DFT-r2SCAN run on beta1-NiZn (P4/mmm) finished: bulk resistivity at room temperature = 3.8 μΩ cm
DFT-r2SCAN run on RuAlB (Cmcm) finished: rigidity modulus = 81 GPa, tensile modulus = 217 GPa
DFT-r2SCAN run on rhombohedral Ba3Ir2O9 (R-3c, No. 167) finished: rigidity modulus = 32 GPa, tensile modulus = 85 GPa
DFT-r2SCAN run on trigonal TaNbN2 (P3m1, No. 156) finished: rigidity modulus = 235 GPa, tensile modulus = 575 GPa
DFT-r2SCAN run on U2V2C3 (C2/m) finished: highest magnetic moment on any atom = 0.65 Bohr magnetons, saturation magnetisation μ_0M_s = 0.00 T, abs((N_↑ − N_↓)/(N_↑ + N_↓)) at E_F = 0.00 %, magnetic energy difference ΔE = E_other − E_FM (lowest-energy other order) = -14 meV per magnetic atom
DFT-HSE06 run on zincblende titanium monocarbide finished: total magnetic moment per atom = 0.00 μ_B/atom
linear response in r2SCAN run on ZnTi4N5 (I4/m) finished: λ = 0.60
DFT-r2SCAN run on cubic Th3Ni4In13 (Pm-3n, No. 223) finished: rigidity modulus = 33 GPa, tensile modulus = 88 GPa
DFT-r2SCAN run on ScRhO3 (R-3) finished: ρ = 5.84 g/cm^3, decomposition energy (negative if stable) = 67 meV per atom, E_coh = 5.89 eV per atom
DFT-r2SCAN run on trigonal Ca3Hf2N4 (P-3m1, No. 164) finished: ρ = 6.48 g/cm^3, decomposition energy (negative if stable) = 47 meV per atom, E_coh = 5.81 eV per atom, density of states at the Fermi level = 0.19 per eV per atom
r2SCAN+rVV10 run on tetragonal HgCdSn2P4 (I-4, No. 82) finished: average volume per atom = 25.2 Å^3/atom
phonons alone in r2SCAN, at 300 K run on trigonal Sc2Mg4N (P-3m1, No. 164), spin-orbit: if heavy finished: ρ_ph(300 K) from r2SCAN with any SOC correction = 14.82 μΩ cm, r2SCAN electron mean free path at room temperature, including any spin-orbit correction = 11.4 nm
PBE0 run on rhombohedral Cs2RbTaO4 (R-3, No. 148) finished: average volume per atom = 25.9 Å^3/atom
DFT-r2SCAN run on trigonal CuScSe2 (P3m1, No. 156), temperature: 300 finished: c-axis phonon thermal conductivity κ_ph at room temperature (Boltzmann transport equation, r²SCAN meta-GGA) = 2.76 W/mK
DFT-r2SCAN run on MnPd2 (Pnma) finished: ρ = 9.98 g/cm^3, decomposition energy (negative if stable) = -14 meV per atom, E_coh = 4.26 eV per atom, density of states at the Fermi level = 0.20 per eV per atom
DFT-r2SCAN run on HfSnO4 (P21/c) finished: bulk modulus B_0 = 190 GPa
DFT-r2SCAN run on orthorhombic Ta5W2Mo2B2 (Cmmm, No. 65), (1 5 1) face finished: work function Φ = 4.28 eV
Boltzmann equation in r2SCAN run on monoclinic TlPbTa2O5F3 (P2_1/c, No. 14), temperature: 300 finished: lattice thermal conductivity (κ_xx + κ_yy + κ_zz)/3 at room temperature (r2SCAN, BTE) = 0.70 W/mK, worst-direction phonon thermal conductivity k_ph at room temperature (Boltzmann transport, r2SCAN) = 0.52 W/mK, r2SCAN Boltzmann-transport lattice thermal conductivity anisotropy (highest/lowest direction) at room temperature = 1.58, mean relative phonon linewidth at room temperature (r2SCAN) = 6.9 %, relative coherence contribution to the lattice thermal conductivity at room temperature (r2SCAN) = 66 %
DFT-r2SCAN run on tetragonal Ba3Mg2As2F4 (I4/mmm, No. 139), (1 0 5) face finished: surface energy per unit area = 0.50 J m-2
r2SCAN+U run on monoclinic LuBiGa2Mo2O12 (Pc, No. 7) finished: E_f = -2.22 eV per atom
r2SCAN+rVV10 run on monoclinic TlBiW2O8 (C2/c, No. 15) finished: bulk modulus B_0 = 103 GPa
r2SCAN with the gap of HSE06, with independent particles run on Sc4TaV3Ir8Sb8 (P-4) finished: 365 nm k value of the film = 2.33, n_film(365 nm) = 3.95
r2SCAN+rVV10 run on cubic KBaBiCdO6 (F-43m, No. 216) finished: average volume per atom = 15.3 Å^3/atom
HSE06+D3 run on Ga2TeSe2 (Imm2) finished: calculated band gap E_g = 0.44 eV
Boltzmann equation in r2SCAN run on ScSbO4 (I41md), temperature: 300 finished: orientationally averaged κ_lat at room temperature from r2SCAN = 19.6 W/mK, worst-direction phonon thermal conductivity k_ph at room temperature (Boltzmann transport, r2SCAN) = 18.40 W/mK, r2SCAN Boltzmann-transport lattice thermal conductivity anisotropy (highest/lowest direction) at room temperature = 1.20, mean fractional phonon linewidth at room temperature from r²SCAN Boltzmann transport calculations = 1.09 %, relative coherence contribution to the lattice thermal conductivity at room temperature (BTE, r2SCAN) = 2.04 %
DFT-r2SCAN run on hexagonal Ca3CoN3 (P6_3/m, No. 176) finished: E_f = -0.86 eV per atom
r2SCAN, for the best-conducting or the mean polarisation run on cubic Li3Al (Pm-3m, No. 221) finished: energy of the lowest-lying plasmon mode for the most conducting or the mean polarization = 10.92 eV
r2SCAN+rVV10, harmonic run on rhombohedral Ba2PI (R-3m, No. 166), element: Ba finished: one-dimensional root-mean-square displacement of barium at 298 K from dispersion-corrected r2SCAN = 0.114 Å
DFT-r2SCAN run on rhombohedral BaNb2O6 (barium metaniobate) (R3m, No. 160) finished: total magnetic moment per atom = 0.00 μ_B/atom
DFT-r2SCAN run on LiMg2GeP3 (Cc), (10-2) surface finished: surface energy per unit area = 0.64 J m-2
r2SCAN+U run on orthorhombic FeB4O7 (Cmcm, No. 63) finished: E_f = -2.46 eV per atom
DFT-r2SCAN run on Au2SnGe (Pmmn) finished: average volume per atom = 21.3 Å^3/atom